First-principles data

r2SCAN+rVV10 predicts that Ni2S in No. 63 has a density of states within about 0.2 eV of the Fermi level of 0.913 states/eV per atom.

LDA gives Ti2NbRuN4 in No. 187 a density of states within about 0.2 eV of the Fermi level of 0.488 states/eV per atom.

PBEsol gives a nanosheet of MoReSe4 a density of states within about 0.2 eV of the Fermi level of 0.425 states/eV per atom.

PBEsol gives Sb6TeSe3 in Pm (+2.4% biaxial strain in the (100) plane) a density of states within about 0.2 eV of the Fermi level of 0.395 states/eV per atom, an energy relative to the unstrained cell of 7.387 meV/atom and a mean in-plane stress, positive in tension of 1.765 GPa.

HSE06 gives AuInSn in No. 12 a density of states within about 0.2 eV of the Fermi level of 0.406 states/eV per atom.

MVS gives Sc4TiSe3 in No. 65 (remark: not the ground state) a density of states within about 0.2 eV of the Fermi level of 0.643 states/eV per atom, a spin polarisation near the Fermi level of 4.59 % and a largest spin moment on one atom of 1.816 μB.

r²SCAN gives Mo3Al4 in No. 139 a density of states within about 0.2 eV of the Fermi level of 0.617 states/eV per atom, a shear modulus (Hill average) of 73.06 GPa, a Young's modulus (Hill average) of 190.9 GPa, an elastic constant C11 of 213.1 GPa, an elastic constant C12 of 163.5 GPa and an elastic constant C13 of 118.6 GPa.

PBEsol predicts that MoCoPt2 in No. 123 has a density of states within about 0.2 eV of the Fermi level of 1.317 states/eV per atom, a mean Fermi velocity of 2.676 10⁵ m/s, a spin polarisation near the Fermi level of 16.88 %, a largest spin moment on one atom of 0.633 μB, a magnetocrystalline anisotropy (positive for an easy axis) of -0.376 meV/atom and a magnetocrystalline anisotropy per volume (positive for an easy axis) of -4.355 MJ/m³.